Computed values

Crystal  Symmetry  Functional  Calculated band-gap energy [eV]
Al(SeH)Se  Pma2  DFT-HSE06  3.80
monoclinic Sc2Co2Ge2C  C2/m  DFT-HSE06  0.00
orthorhombic Ta3Rh5 intermetallic  Cmmm  DFT-r2SCAN  0.00
rhombohedral C12H9O3PSe  R3c  DFT-HSE06  4.16
Nb6MnRh  I4/mmm  DFT-r2SCAN  0.00
Li2Hg2IrO6  C2/m  DFT-HSE06  1.32
orthorhombic AgHgSF  Pmma  DFT-r2SCAN  1.10
monoclinic La3Pd2Ge4 (lanthanum palladium germanide)  C2/m  DFT-r2SCAN  0.00
monoclinic Cs2CdZn2S4 (cesium cadmium zinc sulfide)  C2/m  DFT-HSE06  3.13
KPbPuBr6  P42nm  r2SCAN+U  1.97
tetragonal Cs2Sc2Sb2S  I4/mmm  DFT-HSE06  0.00
BaAsSe3  Pna21  DFT-HSE06  0.00